Simulation summary

Calculations on the (11-7) surface of Li15Mn4O(PO4)3P4 (P2) with r2SCAN meta-GGA (remark: perhaps lowered by a distortion) yield a surface formation energy of 0.83 J/m2.
Calculations on the AlNbN2 (10-13) surface (#194) with r2SCAN meta-GGA yield a surface formation energy of 2.82 J/m2.
With r2SCAN meta-GGA, we obtain for the Li6MgI8 (311) surface (#225) (remark: perhaps lowered by a distortion) a surface formation energy of 0.19 J/m2.
With r2SCAN meta-GGA, we obtain for the Au2NbSbO6 (010) surface (#12) a surface formation energy of 0.80 J/m2.
Calculations on the CsNi4As7 (11-20) surface (#148) (treated as non-magnetic) with r2SCAN meta-GGA (remark: perhaps lowered by a distortion) yield a surface formation energy of 0.07 J/m2.
With r2SCAN meta-GGA, we obtain for the TlAgS2 (110) surface (#13) a surface formation energy of 0.18 J/m2.
Calculations on the Sb2B3N3Te3 (0001) surface (#150) with r2SCAN meta-GGA yield a surface formation energy of 0.03 J/m2.
With r2SCAN meta-GGA, we obtain for the (012) surface of NaSrNbVO6 (P21) (remark: may be polar) a surface formation energy of 0.95 J/m2.